DFT results

## an adlayer of atomic C on Rh(111), 1.01 nm² cell
r2SCAN+rVV10//rev-vdW-DF2 results
remark: the slab's lower magnetic state isn't used
mean formation energy per adsorbate at 1.0 per nm², against CH4(g) and H2(g): 1.40 eV
mean formation energy per adsorbate at 4.0 per nm², against CH4(g) and H2(g): 1.53 eV
mean formation energy per adsorbate at 6.0 per nm², against CH4(g) and H2(g): 1.74 eV
mean formation energy per adsorbate at 7.9 per nm², against CH4(g) and H2(g): 1.93 eV
mean formation energy per adsorbate at 8.9 per nm², against CH4(g) and H2(g): 2.11 eV
mean formation energy per adsorbate at 9.9 per nm², against CH4(g) and H2(g): 2.27 eV

## O absorbed interstitially just beneath the NiSi(111) surface with Ni/Si termination, axes b < a < c, 1.3 O atoms/nm², most stable site 2.15 to 4.3 Å deep
RPBE on rescaled rev-vdW-DF2 geometries results
remark: the same calculation in rev-vdW-DF2 missed its lab check on pure metals
ΔE_abs of O vs. gas-phase H2O − H2 (negative = exothermic): 2.29 eV
relative energy vs. surface O: 3.29 eV

## SiO2(0001) (α-quartz, 9.7 geminal SiOH/nm²), etch step (*O)SiF3 + HCl(g) + H2O(g) → *OH + H2O(g) + SiClF3(g) (HCl breaking the last Si-O back bond, with H2O as the proton's relay; once the site has reacted with 1 HF), periodic slab with a lateral area of 1.44 nm²
HSE06-D3(BJ)//r2SCAN+rVV10 with a ωB97M-V cluster correction results
remark: r2SCAN+rVV10 missed its lab check on barriers; a better way to the gas may need less; a proton is already shared or passed in the adsorbed state
overall activation energy (maximum energy rise from any state to any later state, desorption included): 1.62 eV

## bare W(110) slab, HfI4 adsorbed on a full inhibitor layer of aniline (bound by aniline → C6H6N* + ½ H2; 2.0 per nm²), lateral cell area: 1.48 nm²
transition-state theory on rev-vdW-DF2//r2SCAN+rVV10 results
remark: not checked against measurements; the inhibitors move aside, over an unknown barrier; with estimated vibrations
activation energy of non-dissociative desorption at 250 °C (Arrhenius): 2.83 eV
log10 of the molecular desorption rate constant in s⁻¹ at 150 °C: -15.0
log10 of the molecular desorption rate constant in s⁻¹ at 250 °C: -8.5
log10 of the molecular desorption rate constant in s⁻¹ at 350 °C: -4.1

## gas-phase reaction TeEt2 → TeHEt + C2H4
ωB97M(2)//PBE0-D3(BJ) results
remark: not checked against measurements
one-step enthalpic barrier at 298 K: 255.2 kJ/mol

## bare Mo(110) slab, Mo(CO)6 adsorbed on a full inhibitor layer of 1,2,4-triazole (bound by triazole → C2H3N3*; 2.6 per nm²), lateral cell area: 1.54 nm²
optB88-vdW//r2SCAN+rVV10 results
remark: not checked against measurements
adsorption energy for molecular (undissociated) adsorption, negative if favorable: -0.68 eV

## the 180° domain wall on (31-40) in wurtzite BN, an IDB* with a kink every 3½ cells, whose step moves those kinks, at -4% biaxial strain across the polar axis
LDA on r2SCAN+rVV10 geometries results
remark: not checked against measurements
areal energy density of the domain wall: 1148.8 mJ/m²

## halite-type GaN with lutetium replacing 33.3% of the host cations, σ = 0, single SQS configuration, Ga32Lu16N48
HSE06 on r2SCAN+rVV10 geometries results
remark: not checked against measurements
ΔEv relative to wurtzite (anion alignment): 0.58 eV
shift of the conduction band minimum from its wurtzite-phase value, referenced to the anions: 0.16 eV

## SiHMe3 adsorbed on a free monolayer of WSe2, coverage 0.66 per nm², intact
r2SCAN+rVV10 results
surface deformation energy: 0.00 eV
adsorbate strain energy (distortion/interaction analysis): 0.00 eV
interaction energy between the deformed adsorbate and the deformed surface: -0.33 eV
dispersion component of the adsorption energy from the nonlocal correlation functional: -0.27 eV

## alpha-Ga2O3, Pt_Ga defect
HSE06 hybrid DFT results
remark: a lower state may be missing
FWHM at 300 K of the luminescence from hole capture by a centre of charge 0: 0.79 eV

## cyclo[CH(CH2CH3)CH2CH2CH2CH2]* + * → cyclo[C(CH2CH3)CH2CH2CH2CH2]* + H* over Ir(111)
harmonic transition-state theory on rev-vdW-DF2 results
remark: this method missed its lab check on barriers; further bonds break past the saddle
log10 of the forward rate coefficient in s⁻¹ at 200 °C: 6.6
log10 of the forward rate coefficient in s⁻¹ at 300 °C: 7.7
log10 of the forward rate coefficient in s⁻¹ at 400 °C: 8.5
log₁₀(k_−1/s⁻¹), reverse step, per site with θ = 1 for each reacting adsorbate, T = 300 °C: 8.6
log10 of the reactive sticking coefficient at 300 °C: -1.6

## gas-phase EI fragmentation LaO(OH) + e⁻ → [La(OH)]⁺ + O + 2e⁻
ωB97M-V//ωB97X-D3(BJ) results
remark: not checked against measurements
thermochemical reaction threshold ΔE(0 K): 12.46 eV

## GaAs (space group F-43m), (111) CTB, rotational twin, εxx = εyy = +2% (x, y in the twin plane)
r2SCAN meta-GGA results
normal displacement across the fault (positive for expansion): 0.021 Å
change in electron potential energy across the fault in the direction of the cation face: 0.006 eV

## an isolated pair of neutral H and In atoms, lowest electronic state found, spin-unrestricted
scalar-relativistic LDA results
remark: unlike r2SCAN's
number of spin-up minus spin-down electrons with the atoms 0.7 Å apart: 0.00
number of spin-up minus spin-down electrons with the atoms 0.8 Å apart: 0.00

## Mo2IrB2 (space group Pnnm), after r2SCAN structural relaxation, unit cell with c < a < b
r2SCAN meta-GGA results
product of bulk resistivity and electron mean free path for current along a, with constant mean free path: 18.8 ×10⁻¹⁶ Ω m²
ρ₀λ product along b (constant mean free path approximation): 11.4 ×10⁻¹⁶ Ω m²
c-axis ρ₀λ figure of merit in the constant-mean-free-path approximation: 16.9 ×10⁻¹⁶ Ω m²
resistivity × mean free path (constant MFP, based on direction-averaged conductivity): 15.0 ×10⁻¹⁶ Ω m²

## amorphous gallium zinc oxide with an atomic Ga:Zn ratio of 1:2, O atom (neighbours Ga at 1.86 Å (which has 3 O), Zn at 2.01 Å (4 O), Zn at 2.02 Å (4 O), Zn at 2.05 Å (4 O); 3.18 Å from the defect) at an O vacancy (charge +1; the missing O was bonded to 3 Ga; nearest metals Ga at 1.6 Å, Ga at 1.9 Å, Ga at 2.4 Å, Zn at 3.5 Å and Zn at 3.7 Å)
HSE06 on r2SCAN geometries results
remark: a learned potential made the glass; this form is never the stable one in HSE06
local s spin magnetization inside the PAW sphere: 0.006 electrons
p contribution to the atom's net spin in its projector augmented-wave (PAW) sphere: 0.078 electrons